r²SCAN run on Sr2Pt4Al3 (Cmce) finished: colour CIELAB (L*) = 77, colour CIELAB (a*) = 3, colour CIELAB (b*) = 5, colour CIELAB (C*) = 6
r²SCAN run on monoclinic Au2Zn4Ga (C2/m) finished: interband ε2 (3 eV) = 13, interband ε2 (5 eV) = 3.6
r²SCAN run on rhombohedral Ca3LaZn8 (R3m) finished: colour CIELAB (L*) = 87, colour CIELAB (a*) = 4, colour CIELAB (b*) = 3, colour CIELAB (C*) = 4
r²SCAN run on trigonal KInSiF6 (P312) finished: quadrupole coupling size (In) = 6.61 MHz, highest NQR line (In) = 1.10 MHz, field gradient Vzz (Si) = 0.116 ×10²¹ V/m², field gradient's asymmetry (Si) = 0.00, field gradient Vzz (F) = 12.1 ×10²¹ V/m², field gradient's asymmetry (F) = 0.13
r²SCAN run on Sc4Ni2RhZn (R-3m) finished: states at the Fermi level per eV per atom of its element (Sc 3d) = 0.50, states at the Fermi level per eV per atom of its element (Ni 3d) = 0.53, states at the Fermi level per eV per atom of its element (Rh 4d) = 0.24, states at the Fermi level per eV per atom of its element (Zn 3d) = 0.010
r²SCAN run on V6Cr5Mn (Immm) finished: site moments (Mn) = 2.06 μB
r2SCAN+rVV10 run on triclinic C12H8N6O2S2 (P-1) finished: electron mass (along c) = 1.3 m_e
r2SCAN+rVV10 run on triclinic C10H16N4O2 (P-1) finished: computed least direct gap = 4.43 eV